First-principles data

| compound | space group | case | theory | remark | substitution energy [eV] |
|---|---|---|---|---|---|
| Ag9LaZn3 | P-1, triclinic | Pb_Ag center (10-fold site), 1/18 substitution | HSE06 | - | 0.3 |
| CdSc2Se4 | I4_1/amd, tetragonal | Ca_Sc center, 1/8 substitution | LDA | doubtful: it includes the strain energy of another functional's geometry | 1.2 |
| pyrite-type GeN2 | Pa-3 | C substituting for Ge, 1 in 16 | PBEsol | - | 5.3 |
| Al3LaPt4 | R-3m, rhombohedral | Sn_Al center (8-fold site), 1/21 substitution | r2SCAN+SOC | doubtful: it includes the strain energy of another functional's geometry | 2.5 |
| IrTa | Pmma, orthorhombic | Cu_Ir center (site 1 of 2), 1/12 substitution | LDA | doubtful: it includes the strain energy of another functional's geometry | 1.4 |
| Hf2S10VZr2 | P3m1, trigonal | Br_S center (site 2 of 10), 1/30 substitution | rVV10 | - | 0.0 |
| Al5S8 | F-43m, cubic | P_S center (3-fold site), 1/32 substitution | PET-OMAD-S (machine-learned potential) | - | 0.1 |
| orthorhombic perovskite yttrium orthoscandate | - | Co_Sc center, 1/8 substitution | HSE06 | - | 6.3 |
| YCu2O4 | C2/c | Cd substituting for Cu, 1 in 8 | TM | doubtful: it includes the strain energy of another functional's geometry | -0.2 |
| Ca3HfZr2N6 | C2/m | S substituting for N (next to 3 Ca, 2 Hf and 1 Zr), 1 in 18 | r2SCAN+D3(BJ)-ATM | - | 0.3 |
| Hf2Zr2WC5 | R3m | Nb substituting for Hf (site 2 of 2), 1 in 6 | r2SCAN+SOC | doubtful: it includes the strain energy of another functional's geometry | 0.6 |
| Al2OSc6 | Fm-3m, cubic | Se_O center, 1/4 substitution | PBEsol | - | 5.0 |
| Ir3Mg2Ta2 | R-3m, rhombohedral | Ru_Ir center (11-fold site), 1/12 substitution | r2SCAN | - | 0.9 |
| Cd8SeTe7 | P3m1 | P substituting for Se, 1 in 4 | r2SCAN | - | 2.2 |
| CdGa4O7 | C2/c, monoclinic | Hg_Ga center (site 2 of 2), 1/8 substitution | GAM | doubtful: it includes the strain energy of another functional's geometry | 6.3 |
| Ge3Na2P3 | P-1, triclinic | Ca_Na center (12-fold site), 1/8 substitution | PET-OMat-S (machine-learned potential) | - | -1.0 |